When tetragonal ordered CoGa0.8Al0.2 [P4/mmm] is calculated with hybrid DFT (HSE06), the theoretical energy gap is 0.0 eV.